Relaxed structures from a DFT study of Ag at the coincidence interface of Mo(110) with N-terminated WC-type TaN(0001)

They can include metastable forms and reference structures, such as a clean host or a free molecule. Learned potentials proposed many of the starting structures, and made any amorphous part.

A periodic cell (AgMo88N56Ta42), relaxed in r2SCAN with the first 43 atoms held:
187
Lattice="0 7.7175 0 -13.6428 0 0 0.6107 1.8029 22.695" pbc="T T T"
Ta -2.503 2.002 19.205
Ta -5.38 2.527 19.199
Ta -0.578 4.255 19.222
Ta -3.467 4.739 19.202
Ta -6.343 5.292 19.223
Ta -1.54 6.986 19.209
Ta -4.421 7.488 19.194
Ta -7.311 8.058 19.226
Ta 0.396 9.234 19.241
Ta -8.296 3.112 19.259
Ta -11.268 3.704 19.316
Ta -9.288 5.874 19.284
Ta -12.262 6.477 19.276
Ta -10.272 8.638 19.3
N -6.949 1.996 20.497
N -7.91 4.771 20.52
N -5.987 6.945 20.514
N -8.869 7.511 20.513
N -9.873 2.564 20.58
N -13.005 3.226 20.629
N -2.207 3.646 20.614
N -5.044 4.138 20.58
N -0.305 5.943 20.621
N -3.147 6.373 20.606
N -12.034 8.201 20.637
N -1.248 8.647 20.626
N -4.09 9.1 20.596
N -10.993 5.407 20.696
Mo -2.553 1.939 22.058
Mo -5.4 2.187 22.071
Mo -0.736 4.326 22.074
Mo -3.5 4.634 22.053
Mo -12.505 6.724 22.143
Mo -1.613 6.983 22.061
Mo -4.436 7.294 22.051
Mo 0.211 9.377 22.099
Mo -10.798 1.793 22.237
Mo -8.129 2.03 22.219
Mo -9.119 4.539 22.16
Mo -6.352 4.677 22.176
Mo -9.86 7.12 22.222
Mo -7.203 7.239 22.205
Mo -11.783 4.179 22.285
Mo -2.378 1.424 1.633
Mo -7.858 1.503 1.621
Mo -5.096 1.505 1.611
Mo -3.277 4.036 1.608
Mo -6.009 4.079 1.605
Mo -1.463 6.532 1.638
Mo -4.186 6.634 1.599
Mo -6.92 6.654 1.624
Mo -11.498 3.948 1.746
Mo -0.562 3.932 1.679
Mo -8.787 4.045 1.652
Mo -12.421 6.49 1.736
Mo -9.68 6.6 1.735
Mo -13.324 1.338 1.757
Mo -10.592 1.415 1.759
Mo -4.209 2.801 3.85
Mo -9.648 2.738 3.938
Mo -6.938 2.799 3.871
Mo -1.498 2.77 3.912
Mo -13.321 5.314 3.939
Mo -10.57 5.31 3.944
Mo -7.836 5.345 3.881
Mo -5.116 5.378 3.865
Mo -2.409 5.357 3.898
Mo -8.743 7.907 3.925
Mo -3.299 7.927 3.871
Mo -0.589 7.898 3.931
Mo -6.025 7.952 3.856
Mo -12.41 2.738 3.963
Mo -11.488 7.876 3.963
Mo -5.1 1.553 6.032
Mo -10.581 1.473 6.146
Mo -7.818 1.465 6.141
Mo -2.394 1.529 6.112
Mo -8.756 4.052 6.12
Mo -6.031 4.071 6.07
Mo -3.298 4.099 6.102
Mo -9.663 6.612 6.139
Mo -6.945 6.618 6.085
Mo -4.23 6.69 6.116
Mo -1.491 6.655 6.137
Mo -13.326 1.493 6.164
Mo -11.502 4.045 6.151
Mo -0.592 4.084 6.16
Mo -12.412 6.625 6.161
Mo -9.683 2.715 8.336
Mo -4.229 2.881 8.306
Mo -7.848 5.338 8.345
Mo -5.106 5.368 8.282
Ag -5.984 8.017 8.337
Mo -3.24 8.039 8.344
Mo -12.379 2.743 8.402
Mo -7 2.877 8.352
Mo -1.48 2.873 8.406
Mo -10.575 5.28 8.359
Mo -13.294 5.354 8.415
Mo -2.408 5.468 8.383
Mo -11.491 7.862 8.378
Mo -8.822 7.882 8.389
Mo -0.561 7.971 8.405
Mo -10.265 1.022 10.646
Mo -13.171 1.433 10.635
Mo -2.429 1.77 10.592
Mo -5.342 2.441 10.631
Mo -11.227 3.745 10.642
Mo -0.476 4.123 10.627
Mo -3.372 4.499 10.618
Mo -12.191 6.457 10.636
Mo -1.441 6.794 10.618
Mo -4.382 7.205 10.599
Mo -8.318 3.178 10.655
Mo -6.301 5.26 10.65
Mo -9.277 5.957 10.662
Mo -7.392 8.067 10.662
N -4.09 1.339 12.007
N -7.068 2.005 12.047
N -2.113 3.56 12.047
N -5.077 4.117 12.019
N -3.094 6.3 12.018
N -1.15 8.542 12.046
N -9.959 2.612 12.075
N -12.843 3.103 12.066
N -8.031 4.789 12.077
N -10.913 5.359 12.075
N -0.167 5.82 12.062
N -6.074 6.909 12.053
N -8.99 7.578 12.068
N -11.879 8.094 12.067
Ta -2.475 1.94 13.438
Ta -5.407 2.502 13.444
Ta -3.449 4.691 13.442
Ta -4.427 7.453 13.433
Ta -13.191 1.439 13.468
Ta -8.335 3.114 13.479
Ta -11.248 3.673 13.485
Ta -0.521 4.177 13.462
Ta -6.384 5.282 13.463
Ta -9.304 5.88 13.488
Ta -12.216 6.418 13.478
Ta -1.495 6.915 13.451
Ta -7.355 8.057 13.466
Ta -10.277 8.64 13.486
N -4.101 1.412 14.876
N -7.03 1.99 14.906
N -9.955 2.566 14.937
N -12.867 3.103 14.922
N -2.149 3.623 14.887
N -5.077 4.173 14.885
N -8.007 4.758 14.923
N -10.926 5.321 14.938
N -0.197 5.849 14.909
N -3.125 6.376 14.879
N -6.054 6.941 14.895
N -8.98 7.524 14.93
N -11.896 8.072 14.93
N -1.173 8.594 14.895
Ta -2.48 1.984 16.323
Ta -5.404 2.531 16.325
Ta -0.531 4.206 16.346
Ta -3.454 4.734 16.321
Ta -6.379 5.292 16.341
Ta -1.505 6.953 16.332
Ta -4.428 7.489 16.317
Ta -13.2 1.457 16.359
Ta -8.331 3.103 16.369
Ta -11.253 3.668 16.392
Ta -9.306 5.866 16.382
Ta -12.226 6.423 16.377
Ta -7.355 8.056 16.35
Ta -10.28 8.627 16.387
N -4.098 1.429 17.746
N -3.13 6.394 17.75
N -7.021 1.995 17.767
N -9.958 2.567 17.827
N -12.883 3.137 17.807
N -2.162 3.65 17.76
N -5.071 4.185 17.754
N -8 4.759 17.789
N -10.939 5.329 17.838
N -0.215 5.883 17.787
N -6.042 6.944 17.755
N -8.981 7.518 17.803
N -11.912 8.096 17.819
N -1.189 8.626 17.771

A periodic cell (AgMo88N56Ta42), relaxed in r2SCAN with the first 43 atoms held:
187
Lattice="0 7.7175 0 -13.6428 0 0 0.6107 1.8029 22.695" pbc="T T T"
Ta -2.503 2.002 19.205
Ta -5.38 2.527 19.199
Ta -0.578 4.255 19.222
Ta -3.467 4.739 19.202
Ta -6.343 5.292 19.223
Ta -1.54 6.986 19.209
Ta -4.421 7.488 19.194
Ta -7.311 8.058 19.226
Ta 0.396 9.234 19.241
Ta -8.296 3.112 19.259
Ta -11.268 3.704 19.316
Ta -9.288 5.874 19.284
Ta -12.262 6.477 19.276
Ta -10.272 8.638 19.3
N -6.949 1.996 20.497
N -7.91 4.771 20.52
N -5.987 6.945 20.514
N -8.869 7.511 20.513
N -9.873 2.564 20.58
N -13.005 3.226 20.629
N -2.207 3.646 20.614
N -5.044 4.138 20.58
N -0.305 5.943 20.621
N -3.147 6.373 20.606
N -12.034 8.201 20.637
N -1.248 8.647 20.626
N -4.09 9.1 20.596
N -10.993 5.407 20.696
Mo -2.553 1.939 22.058
Mo -5.4 2.187 22.071
Mo -0.736 4.326 22.074
Mo -3.5 4.634 22.053
Mo -12.505 6.724 22.143
Mo -1.613 6.983 22.061
Mo -4.436 7.294 22.051
Mo 0.211 9.377 22.099
Mo -10.798 1.793 22.237
Mo -8.129 2.03 22.219
Mo -9.119 4.539 22.16
Mo -6.352 4.677 22.176
Mo -9.86 7.12 22.222
Mo -7.203 7.239 22.205
Mo -11.783 4.179 22.285
Mo -2.371 1.404 1.624
Mo -7.852 1.485 1.622
Mo -5.09 1.483 1.609
Mo -3.273 4.013 1.604
Mo -6.005 4.061 1.604
Mo -1.453 6.504 1.64
Mo -6.917 6.634 1.624
Mo -4.183 6.611 1.599
Mo -11.492 3.928 1.743
Mo -0.554 3.906 1.681
Mo -8.78 4.028 1.653
Mo -12.412 6.47 1.733
Mo -9.674 6.579 1.734
Mo -13.315 1.314 1.754
Mo -10.587 1.394 1.76
Mo -9.649 2.696 3.93
Mo -1.487 2.733 3.9
Mo -6.931 2.75 3.869
Mo -4.203 2.751 3.857
Mo -13.305 5.271 3.935
Mo -10.563 5.262 3.945
Mo -7.827 5.299 3.893
Mo -5.107 5.332 3.864
Mo -2.391 5.309 3.879
Mo -8.738 7.853 3.922
Mo -6.019 7.904 3.86
Mo -3.293 7.884 3.866
Mo -0.578 7.859 3.925
Mo -12.402 2.695 3.964
Mo -11.479 7.834 3.965
Mo -7.83 1.414 6.108
Mo -5.118 1.438 6.057
Mo -2.383 1.46 6.098
Mo -8.74 3.979 6.134
Mo -6.021 3.999 6.075
Mo -3.289 4.033 6.096
Mo -9.654 6.547 6.137
Mo -6.924 6.56 6.1
Mo -4.196 6.593 6.089
Mo -1.471 6.591 6.113
Mo -13.307 1.443 6.165
Mo -10.573 1.406 6.151
Mo -11.484 3.986 6.159
Mo -0.578 4.023 6.155
Mo -12.401 6.573 6.166
Mo -3.235 7.964 8.241
Mo -9.649 2.608 8.347
Mo -6.925 2.621 8.34
Mo -4.184 2.762 8.269
Mo -7.868 5.18 8.345
Mo -5.136 5.27 8.322
Mo -8.761 7.759 8.327
Mo -6.052 7.843 8.315
Mo -12.362 2.688 8.415
Mo -1.468 2.823 8.41
Mo -10.553 5.198 8.375
Mo -13.27 5.302 8.409
Mo -2.375 5.395 8.362
Mo -11.454 7.792 8.399
Mo -0.56 7.926 8.404
Ag -4.454 7.307 10.448
Mo -10.277 1.02 10.644
Mo -13.174 1.421 10.639
Mo -2.448 1.83 10.604
Mo -5.329 2.569 10.645
Mo -11.236 3.74 10.643
Mo -0.481 4.106 10.634
Mo -3.399 4.495 10.612
Mo -12.222 6.449 10.641
Mo -1.446 6.789 10.601
Mo -7.368 8.153 10.639
Mo -8.335 3.231 10.656
Mo -6.416 5.331 10.661
Mo -9.326 6.003 10.65
N -2.112 3.591 12.039
N -5.111 4.22 12.037
N -1.161 8.565 12.043
N -4.102 1.523 12.117
N -7.071 2.06 12.059
N -9.964 2.629 12.072
N -12.849 3.106 12.068
N -8.055 4.826 12.078
N -10.929 5.369 12.068
N -0.177 5.83 12.059
N -3.041 6.313 12.102
N -6.19 6.958 12.121
N -9.015 7.599 12.074
N -11.891 8.099 12.067
Ta -2.486 1.984 13.448
Ta -3.45 4.749 13.441
Ta -1.505 6.934 13.448
Ta -4.436 7.507 13.388
Ta -13.202 1.453 13.471
Ta -5.413 2.563 13.456
Ta -8.347 3.144 13.482
Ta -11.256 3.686 13.487
Ta -0.522 4.192 13.466
Ta -6.408 5.333 13.47
Ta -9.327 5.904 13.489
Ta -12.228 6.43 13.481
Ta -7.378 8.094 13.472
Ta -10.292 8.658 13.488
N -4.109 1.443 14.881
N -7.042 2.022 14.919
N -9.965 2.583 14.941
N -12.871 3.115 14.925
N -2.153 3.651 14.894
N -5.087 4.211 14.901
N -8.021 4.783 14.929
N -10.936 5.334 14.94
N -0.203 5.864 14.913
N -3.135 6.408 14.876
N -6.064 6.975 14.898
N -8.995 7.543 14.936
N -11.905 8.085 14.932
N -1.179 8.614 14.904
Ta -2.484 2.001 16.325
Ta -5.41 2.552 16.328
Ta -0.536 4.219 16.347
Ta -3.461 4.755 16.32
Ta -6.385 5.313 16.342
Ta -1.511 6.969 16.331
Ta -4.434 7.51 16.307
Ta 0.437 1.468 16.361
Ta -8.338 3.119 16.371
Ta -11.259 3.679 16.393
Ta -9.313 5.88 16.384
Ta -12.233 6.433 16.378
Ta -7.361 8.075 16.351
Ta -10.287 8.64 16.389
N -4.102 1.437 17.748
N -7.025 2.005 17.77
N -9.962 2.574 17.83
N -12.886 3.143 17.809
N -2.165 3.659 17.763
N -5.074 4.196 17.758
N -8.004 4.768 17.792
N -10.942 5.336 17.841
N -0.218 5.89 17.789
N -3.134 6.405 17.75
N -6.043 6.956 17.757
N -8.985 7.526 17.806
N -11.916 8.101 17.821
N -1.191 8.633 17.774

A periodic cell (AgMo88N56Ta42), relaxed in r2SCAN with the first 43 atoms held:
187
Lattice="0 7.7175 0 -13.6428 0 0 0.6107 1.8029 22.695" pbc="T T T"
Ta -2.503 2.002 19.205
Ta -5.38 2.527 19.199
Ta -0.578 4.255 19.222
Ta -3.467 4.739 19.202
Ta -6.343 5.292 19.223
Ta -1.54 6.986 19.209
Ta -4.421 7.488 19.194
Ta -7.311 8.058 19.226
Ta 0.396 9.234 19.241
Ta -8.296 3.112 19.259
Ta -11.268 3.704 19.316
Ta -9.288 5.874 19.284
Ta -12.262 6.477 19.276
Ta -10.272 8.638 19.3
N -6.949 1.996 20.497
N -7.91 4.771 20.52
N -5.987 6.945 20.514
N -8.869 7.511 20.513
N -9.873 2.564 20.58
N -13.005 3.226 20.629
N -2.207 3.646 20.614
N -5.044 4.138 20.58
N -0.305 5.943 20.621
N -3.147 6.373 20.606
N -12.034 8.201 20.637
N -1.248 8.647 20.626
N -4.09 9.1 20.596
N -10.993 5.407 20.696
Mo -2.553 1.939 22.058
Mo -5.4 2.187 22.071
Mo -0.736 4.326 22.074
Mo -3.5 4.634 22.053
Mo -12.505 6.724 22.143
Mo -1.613 6.983 22.061
Mo -4.436 7.294 22.051
Mo 0.211 9.377 22.099
Mo -10.798 1.793 22.237
Mo -8.129 2.03 22.219
Mo -9.119 4.539 22.16
Mo -6.352 4.677 22.176
Mo -9.86 7.12 22.222
Mo -7.203 7.239 22.205
Mo -11.783 4.179 22.285
Mo -2.381 1.413 1.63
Mo -7.857 1.489 1.621
Mo -5.097 1.493 1.608
Mo -3.281 4.021 1.606
Mo -6.013 4.067 1.602
Mo -1.465 6.518 1.638
Mo -6.922 6.641 1.623
Mo -4.19 6.619 1.6
Mo -11.5 3.936 1.743
Mo -0.564 3.918 1.674
Mo -8.785 4.034 1.654
Mo -12.422 6.478 1.73
Mo -9.682 6.586 1.733
Mo -13.325 1.324 1.754
Mo -10.593 1.403 1.756
Mo -9.654 2.712 3.925
Mo -1.509 2.743 3.9
Mo -6.938 2.766 3.873
Mo -4.22 2.77 3.855
Mo -13.326 5.29 3.935
Mo -10.572 5.279 3.938
Mo -7.839 5.315 3.887
Mo -5.121 5.347 3.861
Mo -2.405 5.322 3.883
Mo -8.749 7.872 3.917
Mo -6.031 7.921 3.863
Mo -3.313 7.903 3.869
Mo -0.597 7.875 3.921
Mo -12.418 2.712 3.956
Mo -11.492 7.849 3.959
Mo -10.583 1.44 6.131
Mo -7.842 1.425 6.12
Mo -5.131 1.461 6.079
Mo -2.407 1.484 6.106
Mo -11.495 4.015 6.149
Mo -8.759 4.003 6.135
Mo -6.039 4.019 6.073
Mo -0.599 4.044 6.144
Mo -3.307 4.054 6.094
Mo -12.424 6.604 6.142
Mo -9.663 6.565 6.132
Mo -6.939 6.584 6.091
Mo -4.218 6.616 6.088
Mo -1.51 6.636 6.126
Mo -13.34 1.471 6.152
Mo -9.667 2.662 8.344
Mo -4.211 2.823 8.288
Mo -7.872 5.221 8.345
Mo -13.339 5.316 8.335
Mo -5.126 5.33 8.29
Mo -8.789 7.787 8.327
Mo -6.056 7.834 8.337
Mo -11.464 7.89 8.307
Mo -3.317 8.011 8.335
Mo -12.379 2.733 8.406
Mo -6.964 2.662 8.356
Mo -1.494 2.847 8.399
Mo -10.59 5.238 8.366
Mo -2.402 5.444 8.369
Mo -0.588 7.978 8.413
Ag -12.174 6.456 10.449
Mo -10.276 1.06 10.631
Mo -13.159 1.478 10.645
Mo -2.422 1.797 10.612
Mo -5.336 2.492 10.634
Mo -0.483 4.122 10.609
Mo -3.405 4.557 10.627
Mo -6.327 5.34 10.642
Mo -9.266 5.939 10.646
Mo -1.475 6.805 10.63
Mo -4.372 7.347 10.631
Mo -8.307 3.2 10.664
Mo -11.193 3.735 10.661
Mo -7.348 8.147 10.657
N -4.099 1.372 12.012
N -2.134 3.572 12.04
N -5.093 4.171 12.023
N -3.122 6.326 12.026
N -6.083 6.972 12.049
N -1.148 8.558 12.043
N -7.05 2.038 12.066
N -9.925 2.623 12.079
N -12.847 3.131 12.067
N -8.003 4.812 12.075
N -0.281 5.808 12.134
N -8.99 7.584 12.055
N -11.857 8.203 12.137
N -10.833 5.295 12.165
Ta -2.478 1.959 13.446
Ta -3.46 4.71 13.448
Ta -12.216 6.427 13.42
Ta -4.434 7.479 13.448
Ta -13.184 1.46 13.473
Ta -5.406 2.532 13.453
Ta -8.321 3.13 13.487
Ta -11.232 3.69 13.495
Ta -0.532 4.192 13.467
Ta -6.382 5.31 13.464
Ta -9.296 5.888 13.49
Ta -1.507 6.927 13.458
Ta -7.359 8.083 13.472
Ta -10.276 8.655 13.485
N -4.104 1.431 14.885
N -7.026 2.006 14.913
N -9.95 2.577 14.945
N -12.867 3.115 14.931
N -2.153 3.637 14.893
N -5.08 4.192 14.892
N -8.002 4.774 14.93
N -10.926 5.336 14.934
N -0.196 5.861 14.906
N -3.13 6.39 14.887
N -6.055 6.959 14.901
N -8.979 7.536 14.939
N -11.895 8.079 14.923
N -1.175 8.608 14.904
Ta -2.479 1.994 16.327
Ta -5.404 2.542 16.33
Ta -0.53 4.215 16.346
Ta -3.454 4.745 16.325
Ta -6.38 5.304 16.344
Ta -1.504 6.962 16.333
Ta -4.428 7.5 16.323
Ta -13.2 1.465 16.359
Ta -8.331 3.113 16.372
Ta -11.253 3.676 16.392
Ta -9.307 5.875 16.382
Ta -12.227 6.431 16.363
Ta -7.356 8.066 16.353
Ta -10.28 8.634 16.386
N -4.098 1.435 17.75
N -7.021 2 17.77
N -9.958 2.571 17.83
N -12.883 3.141 17.809
N -2.162 3.655 17.763
N -5.071 4.192 17.757
N -8 4.765 17.791
N -10.94 5.336 17.838
N -0.213 5.888 17.787
N -3.129 6.4 17.753
N -6.042 6.95 17.759
N -8.981 7.523 17.805
N -11.913 8.097 17.817
N -1.189 8.63 17.774

A slab (AgMo88N56Ta42), relaxed in r2SCAN with the first 43 atoms held:
187
Lattice="0 7.7175 0 -13.6428 0 0 0 0 34.03" pbc="T T F"
Ta -7.311 0.34 13.397
Ta -13.247 1.516 13.412
Ta -2.503 2.002 13.376
Ta -5.38 2.527 13.371
Ta -8.296 3.112 13.43
Ta -0.578 4.255 13.393
Ta -3.467 4.739 13.373
Ta -6.343 5.292 13.394
Ta -12.262 6.477 13.447
Ta -1.54 6.986 13.381
Ta -4.421 7.488 13.366
Ta -10.272 0.92 13.471
Ta -11.268 3.704 13.487
Ta -9.288 5.874 13.455
N -6.949 1.996 14.668
N -7.91 4.771 14.691
N -5.987 6.945 14.685
N -8.869 7.511 14.684
N -12.034 0.483 14.808
N -1.248 0.929 14.797
N -4.09 1.382 14.767
N -9.873 2.564 14.752
N -13.005 3.226 14.801
N -2.207 3.646 14.785
N -5.044 4.138 14.751
N -0.305 5.943 14.792
N -3.147 6.373 14.777
N -10.993 5.407 14.867
Mo -2.553 1.939 16.229
Mo -5.4 2.187 16.242
Mo -0.736 4.326 16.245
Mo -3.5 4.634 16.224
Mo -1.613 6.983 16.233
Mo -4.436 7.294 16.222
Mo -13.432 1.659 16.27
Mo -9.119 4.539 16.331
Mo -6.352 4.677 16.347
Mo -12.505 6.724 16.314
Mo -10.798 1.793 16.408
Mo -8.129 2.03 16.39
Mo -9.86 7.12 16.394
Mo -7.203 7.239 16.376
Mo -11.783 4.179 16.456
N -1.128 0.949 6.517
N -4.052 1.507 6.497
N -6.98 2.057 6.526
N -12.823 3.148 6.547
N -2.102 3.708 6.506
N -5.028 4.264 6.503
N -7.954 4.81 6.542
N -0.154 5.907 6.531
N -3.077 6.467 6.499
N -6.004 7.02 6.512
N -11.85 0.389 6.557
N -9.902 2.596 6.564
N -10.876 5.35 6.565
N -8.928 7.562 6.554
Ta -2.456 2.037 7.529
Ta -5.387 2.59 7.528
Ta -3.432 4.795 7.523
Ta -6.364 5.345 7.542
Ta -1.481 6.996 7.541
Ta -4.409 7.552 7.521
Ta -7.343 0.381 7.556
Ta -10.27 0.921 7.597
Ta -13.18 1.476 7.572
Ta -8.32 3.134 7.576
Ta -11.241 3.676 7.6
Ta -0.508 4.236 7.557
Ta -9.296 5.886 7.591
Ta -12.21 6.433 7.587
N -1.174 0.915 9.124
N -4.11 1.458 9.104
N -7.051 2.009 9.132
N -2.151 3.669 9.113
N -5.092 4.213 9.109
N -8.026 4.767 9.15
N -0.198 5.879 9.139
N -3.13 6.421 9.105
N -6.072 6.968 9.118
N -11.9 0.367 9.166
N -9.968 2.568 9.173
N -12.867 3.125 9.156
N -10.934 5.325 9.175
N -8.999 7.525 9.162
Ta -7.361 0.352 10.521
Ta -13.203 1.473 10.536
Ta -2.483 2.011 10.493
Ta -5.409 2.554 10.493
Ta -8.336 3.112 10.542
Ta -0.534 4.226 10.519
Ta -3.458 4.762 10.489
Ta -6.385 5.311 10.509
Ta -1.508 6.977 10.504
Ta -4.433 7.515 10.487
Ta -10.284 0.916 10.566
Ta -11.256 3.676 10.572
Ta -9.31 5.872 10.559
Ta -12.229 6.434 10.555
N -4.101 1.441 11.929
N -2.164 3.663 11.944
N -5.073 4.196 11.937
N -3.132 6.407 11.933
N -6.044 6.954 11.939
N -11.914 0.385 12.007
N -1.191 0.92 11.956
N -7.022 2.002 11.95
N -9.959 2.572 12.016
N -12.885 3.145 11.994
N -8.001 4.765 11.974
N -10.94 5.336 12.027
N -0.218 5.893 11.973
N -8.981 7.523 11.99
Mo -0.847 0.584 18.503
Mo -6.305 0.713 18.497
Mo -3.58 0.69 18.472
Mo -1.768 3.198 18.497
Mo -7.24 3.282 18.496
Mo -4.484 3.281 18.482
Mo -13.59 5.702 18.542
Mo -8.164 5.828 18.525
Mo -2.667 5.808 18.475
Mo -5.4 5.855 18.479
Mo -11.803 0.55 18.596
Mo -9.061 0.661 18.605
Mo -12.707 3.113 18.62
Mo -9.972 3.194 18.626
Mo -10.877 5.728 18.61
Mo -5.415 1.984 20.748
Mo -2.691 1.958 20.73
Mo -3.604 4.539 20.735
Mo -4.502 7.121 20.736
Mo -1.789 7.093 20.74
Mo -13.616 1.924 20.777
Mo -10.866 1.915 20.819
Mo -8.125 1.941 20.791
Mo -11.797 4.485 20.809
Mo -9.033 4.498 20.798
Mo -6.318 4.547 20.759
Mo -0.887 4.514 20.761
Mo -12.699 7.062 20.781
Mo -9.951 7.061 20.8
Mo -7.219 7.1 20.769
Mo -11.794 0.638 23.001
Mo -0.885 0.646 22.982
Mo -9.042 0.654 23.013
Mo -6.319 0.659 22.985
Mo -3.607 0.652 22.958
Mo -12.702 3.214 23
Mo -9.964 3.22 23.007
Mo -7.219 3.241 23.022
Mo -4.511 3.224 22.977
Mo -1.801 3.218 22.983
Mo -13.623 5.786 22.995
Mo -10.867 5.79 23.013
Mo -8.132 5.807 23.016
Mo -5.437 5.792 22.987
Mo -2.7 5.794 22.964
Mo -4.5 7.095 25.145
Mo -13.612 1.928 25.23
Mo -8.158 1.921 25.184
Mo -2.704 1.965 25.204
Mo -11.792 4.493 25.245
Mo -9.034 4.482 25.25
Mo -3.611 4.545 25.19
Mo -0.882 4.504 25.231
Mo -12.704 7.065 25.239
Mo -9.975 7.056 25.223
Mo -1.791 7.095 25.231
Mo -10.874 1.908 25.261
Mo -5.459 1.968 25.252
Mo -6.306 4.515 25.285
Mo -7.202 7.07 25.258
Mo -3.726 0.68 27.272
Mo -0.861 0.688 27.341
Mo -9.962 3.133 27.329
Mo -1.773 3.189 27.317
Mo -8.27 5.686 27.325
Mo -0.006 5.776 27.347
Mo -2.686 5.865 27.276
Mo -11.809 0.612 27.365
Mo -9.024 0.565 27.367
Mo -12.708 3.225 27.36
Mo -10.878 5.75 27.355
Mo -6.777 1.687 27.5
Mo -5.865 7.13 27.524
Ag -4.673 3.653 27.613
